Crystal	Symmetry	System	Method	Remark	Electron effective mass m* [m_0]
LiCuInGaO4	P3m1	-	revPBE+D3(BJ)+U	-	0.33
ordered W0.75Mo0.25SeTe0.25S0.75	Pm	-	r2SCAN+rVV10	doubtful	0.64
Ga10AlInP10As2	P1	-	DFT-PBEsol	-	0.23
half-Heusler LuNiSb	F-43m	-	DFT-r2SCAN	-	0.69
Pb3CdS4	R-3m	-	DFT-PBE	doubtful	0.19
ordered Sr0.5Ca0.5CO3	R-3	-	DFT-PBEsol	-	1.62
ordered PbSe0.8Te0.2	C2/m	-	optB86b-vdW	doubtful	0.12
HgZn2Se3	Imm2	-	RPBE	-	0.06
Sn3Ge6Se2S4Te3	Cm	-	DFT-PBE	-	0.21
HfSn2GeO8	P2/m	-	DFT (LDA)	-	0.24
Sb2S2BrI	Pmn21	-	PBE+D3(BJ)	-	0.39
ordered AlTe0.375Se0.375S0.25	Pm	-	PBE+D3(BJ)	-	0.60
Bi2Sb2SeTe5	Pm	sheet, 3 layers	DFT (LDA)	-	0.08
Ag3AuHg4Te4I4	Pm	-	DFT-PBEsol	-	0.22
SnPbZr6O8F12	F-43m	-	DFT-PBEsol	-	1.02
ZnPS3	C2/m	2D sheet, number of layers: 1	PBEsol+D3	-	0.26